Calculated properties

Q: What does rev-vdW-DF2 give for a neutral La-on-In antisite in LaRhIn [P31m] (27-atom cell, from the pure elements) (remark: doubtful: it includes the strain energy of another functional's geometry)?
A: The E<sub>f</sub> is 0.62 eV.